{"formula": "amorphous InGaZnO4 of low density (5.24 g/cm³)", "case": "In atom (bonded to 6 O; 3.03 Å from the defect) at interstitial H (charge -1; as a hydroxyl; nearest metals Ga at 2.4 Å, Zn at 2.5 Å, Ga at 2.6 Å, Zn at 2.6 Å and Zn at 3.0 Å)", "xc": "LAK on r2SCAN geometries", "remark": "such values missed their lab check, which had only other elements; a learned potential made the glass; metals trap two of the electrons, and in HSE06 such forms are almost never as stable as charge +1; includes a lasting rearrangement of the glass; the sign means little, as η is near 1", "quadrupole coupling C_Q of ¹¹⁵In [MHz]": -107}